First-principles data

| Crystal | Space group | Case | Method | Remark | Result |
|---|---|---|---|---|---|
| iron–nickel neutral-atom pair in isolation | - | lowest-energy electronic solution found, vs. two non-interacting atoms | scalar-relativistic PBE0 | not checked against measurements | interaction energy (0.6 Å apart) 592.2 eV; interaction energy (0.7 Å apart) 325.9 eV; interaction energy (0.8 Å apart) 188.8 eV; interaction energy (0.9 Å apart) 111.8 eV; interaction energy (1 Å apart) 66.83 eV; interaction energy (1.1 Å apart) 40.04 eV |
| 4H-SiC | P63mc | F_{C}-V_{C} associate, 4H, q = +1, Cs symmetry | PBEsol at r2SCAN's lattice | - | bond length F-Si (at the defect) 1.653 Å |